DFT results

## wurtzite AlN (space group P63mc), Ni on Al's site, charge +1, spin 1, about C3v symmetry, nucleus: Al with 4 N at 1.87 to 1.94 Å, 3.13 Å from the atom with the most spin, mean of 3 alike
DD-PBE0 on HSE06 geometries results
remark: may be spin-contaminated; the isotropic part lacks core polarization
isotropic ²⁷Al hyperfine coupling a: 7.26 MHz
axial ²⁷Al hyperfine coupling b (A∥ = a + 2b): 0.52 MHz

## amorphous-phase Y2O3, reaction Y-O + NH3 → Y-NH2 + H-O of one molecule with one Y-O bond, for one 2.12 Å bond chosen for a low-energy transition state, attacked Y bonded to 5 O, leaving O bonded to 4 Y at 96°, 98° and 160° to that bond
rev-vdW-DF2 on r2SCAN+rVV10 geometries results
remark: not checked against measurements; a learned potential made the glass; other bonds change too; the search is unsure in glasses with a metal
energy of the molecule beside the bond before it reacts (relative to the free gas and the empty glass): -0.15 eV

## ruthenium (space group P63/mmc, No. 194), Mo_Ru-O_i pair, supercell of 96 sites, pair distance 3.12 Å, 2 shared host neighbours, O with 4 neighbouring Ru
DFT (r2SCAN) results
shortest O-Ru distance: 1.88 Å

## wurtzite BeO (space group P63mc), interstitial Fe
r2SCAN with HSE06 band edges results
remark: a lower state may be missing; less sure for a partly filled d or f shell; the host's gap may be too narrow; the guest may have taken a host atom's site
transition level above valence band (+2/+1): 4.29 eV
transition level below conduction band (+2/+1): 5.27 eV

## a single Au adatom on W(110) under 3% of biaxial tension
DFT-PBEsol results
remark: not checked against measurements
hopping diffusion barrier in the easiest direction: 0.270 eV

## Rh(111) with no preadsorbed species, gain peak (mostly the C-H stretch of CH3 bonded to two Rh) in the infrared difference spectrum (after less before, reacting groups only, field normal to the surface, 20 cm-1 line width) of the step OMe* → O* + CH3* (earlier: OMe is adsorbed alone), computational cell 1.0 nm² in area
r2SCAN+rVV10 results
remark: such values missed their lab check in r2SCAN+rVV10; the product may have lower forms
harmonic wavenumber: 2482 cm-1

## 4H-SiC (space group P63mc), vacancy of C next to interstitial H, on the hexagonal site of C, net spin 1 μB at charge +2 and 0 μB at charge +1, in a metastable form at charge +1
DD-r2SCAN results
remark: one charge is never the lowest (negative U); such values missed their lab check
emission width at 0 K (electron capture at charge +2): 0.39 eV

## tantalum diboride (space group P6/mmm, No. 191), additional atom of iron, in a B site, the original B pushed off it
DFT (r2SCAN) results
magnetic moment of Fe: 0 μB
relaxation volume: 17.5 Å³
shortest Fe-B distance: 1.90 Å